Simulation summary

Formula	Symmetry	Case	Functional	Remark	Result
gadolinium mononitride	Fm-3m	-	PBE	doubtful	density of states within about 0.2 eV of the Fermi level 0.044 states/eV per atom; spin polarisation near the Fermi level 94.58 %
rock-salt aluminium nitride(001) surface	-	10.1 Å film	PET-OMat-S (machine-learned potential)	-	surface energy 1.29 J/m²
Ta$_{2}$GaC	-	slab cut parallel to the (10-10) plane, about 8 Å thick (on the ordered crystal's own axes)	PBEsol	-	work function 4.35 eV
copper indium selenide	R3m	cadmium at the indium position (Cd$_{In}$), 1 in 7	PBE+D3(BJ)	-	density of states within about 0.4 eV of the Fermi level 0.144 states/eV per atom
Mg$_{2}$TiGeO$_{6}$	R3	silicon at the titanium position (Si$_{Ti}$), 1 in 4	PBEsol	-	lattice constant a 4.977 Å; lattice constant c 13.75 Å; mean distance from the doped site to its 6 nearest neighbours 1.828 Å; change in volume per atom -1.634 %
GaAl$_{2}$As$_{3}$(100) surface	Imm2	8.0 Å film	PBEsol	-	surface energy 0.76 J/m²
ordered Mg0.5Zn0.5Sn0.5Ge0.5O3	R3	-	rigid-ion Morse (force field)	-	elastic constant C44 49.80 GPa; highest zone-centre vibration of the computed cell 807.9 cm⁻¹; energy of mixing from MgZnGe2O6 and MgZnSn2O6 in the R3 structure 7.770 meV/atom; Poisson's ratio (Hill average) 0.302; longitudinal speed of sound in a polycrystal 6.618 km/s; transverse speed of sound in a polycrystal 3.527 km/s
ZrTa$_{2}$C$_{3}$(001) surface	I4/mmm	6.8 Å film	PBEsol	-	mean distance to the nearest neighbour 2.187 Å; distance between the film's outermost nuclei 4.663 Å; shortest distance between two atoms 2.110 Å
Cd$_{2}$HgZn$_{2}$S$_{5}$(11-20) surface	R3m	8.0 Å film	HSE03	-	computed band gap 2.41 eV
In$_{2}$Al$_{2}$N$_{3}$P	Cm	neutral aluminum antisite on the phosphorus site (Al$_{P}$), 32-atom cell	r²SCAN	-	computed gap between filled and empty levels 0.000 eV
tetragonal WSi2	I4/mmm	(001) surface, 7.8 Å film	r²SCAN	doubtful: it includes the strain energy of another functional's geometry	surface energy 2.59 J/m²
Ru2Cu3Al5	C2/m	-	MACE-MPA-0 (machine-learned potential)	-	shear modulus (Hill average) 66.93 GPa; Young's modulus (Hill average) 175.7 GPa